{"formula": "MoWTaP3", "sg": "R3, rhombohedral", "case": "titanium replacing tantalum, substitution level 1/4", "xc": "r2SCAN meta-GGA", "DOS within ~0.4 eV of EF [states/eV per atom]": 0.444}
{"formula": "NiAs-type CoSb", "sg": "P6_3/mmc, hexagonal", "xc": "HSE06 hybrid DFT", "DOS within ~0.4 eV of EF [states/eV per atom]": 0.485}
{"formula": "CuNi4Co3", "sg": "P4mm, tetragonal", "case": "platinum replacing nickel (next to 4 Cu and 8 Ni), 25% Pt doping", "xc": "DFT (PBEsol)", "DOS within ~0.4 eV of EF [states/eV per atom]": 1.192, "spin polarization near the Fermi level [%]": -56.54, "total spin moment ms of the cell [μ_B]": 6.925, "max. atomic spin moment ms [μ_B]": 1.736}
{"formula": "TiTa5NiPt", "sg": "Pmm2", "xc": "r2SCAN meta-GGA", "DOS within ~0.4 eV of EF [states/eV per atom]": 0.712, "isotropic shear modulus μ (Hill approximation) [GPa]": 109.5, "VRH-averaged elastic modulus E [GPa]": 281.2, "energy of mixing ΔE_mix (reference states: TiTa5Pt2 and TiTa5Ni2, both in space group P-4m2) [meV per atom]": 2.979, "ν_VRH": 0.284, "polycrystalline longitudinal sound velocity [km/s]": 4.894}
{"formula": "Pt2In3", "sg": "P-3m1", "xc": "HSE06 hybrid DFT", "DOS within ~0.4 eV of EF [states/eV per atom]": 0.204}
{"formula": "Co3Si", "sg": "P6_3/mmc, hexagonal", "case": "tin replacing silicon, substitution level 1/6", "xc": "r2SCAN meta-GGA", "DOS within ~0.4 eV of EF [states/eV per atom]": 0.941, "spin polarization near the Fermi level [%]": -59.26, "total spin moment ms of the cell [μ_B]": 24.75, "max. atomic spin moment ms [μ_B]": 1.491}
{"formula": "Ga4PdRh3Y2", "sg": "C222, orthorhombic", "case": "lanthanum replacing yttrium, substitution level 1/6", "xc": "r2SCAN meta-GGA", "DOS within ~0.4 eV of EF [states/eV per atom]": 0.526}
{"formula": "Al4Cu4Mo3", "sg": "Cm, monoclinic", "case": "neutral copper vacancy (site 1 of 4), periodic cell with 33 atoms", "xc": "SG4", "DOS within ~0.4 eV of EF [states/eV per atom]": 0.568}
{"formula": "Bi2Hf4AsP", "sg": "P-3m1, trigonal", "case": "neutral hafnium vacancy (next to 3 P), periodic cell with 32 atoms", "xc": "DFT (PBEsol)", "DOS within ~0.4 eV of EF [states/eV per atom]": 0.468}
{"formula": "MgAu2Sn", "sg": "P4/mmm", "xc": "r2SCAN meta-GGA", "DOS within ~0.4 eV of EF [states/eV per atom]": 0.303}
{"formula": "GaInSc4N2", "sg": "P-6m2, hexagonal", "case": "neutral gallium-on-nitrogen antisite, periodic cell with 32 atoms", "xc": "DFT (PBEsol)", "DOS within ~0.4 eV of EF [states/eV per atom]": 0.591}
{"formula": "Al4Au3Rh3Fe2", "sg": "I4/mmm, tetragonal", "xc": "BEEF-vdW", "DOS within ~0.4 eV of EF [states/eV per atom]": 0.521, "spin polarization near the Fermi level [%]": -43.52, "max. atomic spin moment ms [μ_B]": 2.913}